Computed values

## SrLuNi8B2 (P6/mmm)
r²SCAN results
formation energy: -0.33 eV/atom

## LiPN2 (Pna21)
r²SCAN results
bulk modulus: 142 GPa
shear modulus: 113 GPa
Young's modulus: 268 GPa